compound & symmetry & system & theory & remark & result \\
\hline
tetragonal Ca$_3$Y & No. 129 & - & GGA-PBEsol & - & electronic density of states near the Fermi level (within about 0.2 eV) 1.350 states/eV per atom \\
hexagonal Ti$_6$InSb$_2$ (10$\bar{1}$0) surface & No. 189 & 18.8-Å-thick slab & GGA-PBEsol & - & electronic density of states near the Fermi level (within about 0.2 eV) 1.057 states/eV per atom \\
rhombohedral MgSc$_2$Hf & No. 166 & - & TM & - & electronic density of states near the Fermi level (within about 0.2 eV) 1.316 states/eV per atom; average band velocity magnitude at E$_F$ 1.713 10⁵ m/s \\
PdCu2Al & F-43m & - & TM & - & electronic density of states near the Fermi level (within about 0.2 eV) 0.328 states/eV per atom; average band velocity magnitude at E$_F$ 10.35 10⁵ m/s \\
rhombohedral Sc$_4$Pd$_2$AuIn (11$\bar{2}$0) surface & No. 166 & 4.7-Å-thick slab & GGA-PBEsol & - & electronic density of states near the Fermi level (within about 0.2 eV) 0.931 states/eV per atom \\
trigonal Ti$_6$Ta$_2$Mo & No. 147 & - & HSE & - & electronic density of states near the Fermi level (within about 0.2 eV) 0.573 states/eV per atom \\
Ni2In-type FeNiGe & - & - & r²SCAN & not the ground state & electronic density of states near the Fermi level (within about 0.2 eV) 0.803 states/eV per atom; spin polarization around the Fermi energy -64.58 %; largest on-site spin moment 2.818 μ_B \\
orthorhombic Nb$_8$Fe (010) surface & No. 69 & 19.4-Å-thick slab & HISS & - & electronic density of states near the Fermi level (within about 0.2 eV) 0.728 states/eV per atom \\
monoclinic HfW$_3$C$_4$ (010) surface & No. 12 & 7.8-Å-thick slab & HSEsol+SOC & - & electronic density of states near the Fermi level (within about 0.2 eV) 0.341 states/eV per atom \\
SnAs & P63/mmc & (10-10) surface, 3.4 Å film & HSE & - & electronic density of states near the Fermi level (within about 0.2 eV) 0.398 states/eV per atom \\
rhombohedral TiVSnS$_6$ & No. 146 & two-dimensional structure, 1 ML & r2SCAN+rVV10 & - & electronic density of states near the Fermi level (within about 0.2 eV) 0.318 states/eV per atom \\
rhombohedral Ag$_2$Cu$_5$ (11$\bar{2}$0) surface & No. 166 & 4.0-Å-thick slab & LDA & doubtful & electronic density of states near the Fermi level (within about 0.2 eV) 0.275 states/eV per atom \\
Pt2Te & P63/mmc & (0001) surface, 8.7 Å film & r²SCAN & - & electronic density of states near the Fermi level (within about 0.2 eV) 0.465 states/eV per atom \\
CoAl6Ge2 & P-62m & - & r2SCAN+rVV10 & - & electronic density of states near the Fermi level (within about 0.2 eV) 0.191 states/eV per atom \\
L21 NbCo$_2$Ga & - & - & r²SCAN & - & electronic density of states near the Fermi level (within about 0.2 eV) 0.208 states/eV per atom; average band velocity magnitude at E$_F$ 4.620 10⁵ m/s; spin polarization around the Fermi energy 98.40 %; largest on-site spin moment 1.168 μ_B \\
MgY2 & Cmcm & (001) surface, 10.8 Å film & GGA-PBEsol & - & electronic density of states near the Fermi level (within about 0.2 eV) 1.429 states/eV per atom \\
Mo4ReS9Te & Cm & sheet, 1 layer & r2SCAN+D3(BJ) & - & electronic density of states near the Fermi level (within about 0.2 eV) 0.286 states/eV per atom; spin polarization around the Fermi energy 6.74 %; largest on-site spin moment 0.430 μ_B \\
rhombohedral Co$_2$Pd$_2$Ni (11$\bar{2}$0) surface & No. 160 & 6.5-Å-thick slab & r²SCAN & - & electronic density of states near the Fermi level (within about 0.2 eV) 0.952 states/eV per atom; spin polarization around the Fermi energy -69.99 %; largest on-site spin moment 2.106 μ_B \\
tetragonal IrPt$_3$ & No. 129 & - & MS-PBEl & - & electronic density of states near the Fermi level (within about 0.2 eV) 1.405 states/eV per atom \\
monoclinic Ag$_4$ZnIn$_2$ (100) surface & No. 12 & 17.4-Å-thick slab & r2SCAN+D3(BJ)-ATM & - & electronic density of states near the Fermi level (within about 0.2 eV) 0.300 states/eV per atom \\
tetragonal Sr$_2$NiH$_5$ (100) surface & No. 107 & 10.3-Å-thick slab & GGA-PBEsol & - & electronic density of states near the Fermi level (within about 0.2 eV) 0.323 states/eV per atom \\
Rh5Zn & P4/mmm & (101) surface, 7.8 Å film & r²SCAN & - & electronic density of states near the Fermi level (within about 0.2 eV) 1.337 states/eV per atom \\
tetragonal LaRh$_2$Si$_2$N & No. 139 & - & HSE12s & - & electronic density of states near the Fermi level (within about 0.2 eV) 0.274 states/eV per atom \\
Mn3Pt & Pm-3m & (311) surface, 6.5 Å film & HSE & doubtful: the result may owe much to the strain of another method's geometry & electronic density of states near the Fermi level (within about 0.2 eV) 0.329 states/eV per atom; spin polarization around the Fermi energy -21.32 %; largest on-site spin moment 4.388 μ_B \\
tetragonal FeSi$_2$ (001) surface & - & 15.3-Å-thick slab & r2SCAN+rVV10 & - & electronic density of states near the Fermi level (within about 0.2 eV) 0.395 states/eV per atom \\
tetragonal SrCo$_2$Ga$_2$ & No. 139 & - & r2SCAN+SOC & - & electronic density of states near the Fermi level (within about 0.2 eV) 0.355 states/eV per atom \\
ZrAuGa & - & (11$\bar{2}$0)-oriented film, around 9 angstroms thick, outermost gold swapped out for copper & GGA-PBEsol & - & electronic density of states near the Fermi level (within about 0.2 eV) 0.939 states/eV per atom \\
tetragonal Ru$_2$CoNiAl$_4$ (100) surface & No. 139 & 10.4-Å-thick slab & HISS & - & electronic density of states near the Fermi level (within about 0.2 eV) 0.329 states/eV per atom \\
rhombohedral RhCo$_3$Pt (11$\bar{2}$0) surface & No. 160 & 6.5-Å-thick slab & r²SCAN & - & electronic density of states near the Fermi level (within about 0.2 eV) 0.871 states/eV per atom; spin polarization around the Fermi energy -47.07 %; largest on-site spin moment 2.174 μ_B \\
orthorhombic BaCu$_2$Si (100) surface & No. 59 & 6.2-Å-thick slab & r2SCAN+SOC & - & electronic density of states near the Fermi level (within about 0.2 eV) 0.433 states/eV per atom \\
trigonal YGaI & No. 164 & two-dimensional structure, N = 2 layers & r2SCAN+D3(BJ) & - & electronic density of states near the Fermi level (within about 0.2 eV) 0.200 states/eV per atom \\
TiTa & P4/nmm & (001) surface, 12.9 Å film & GGA-PBEsol & - & electronic density of states near the Fermi level (within about 0.2 eV) 1.574 states/eV per atom \\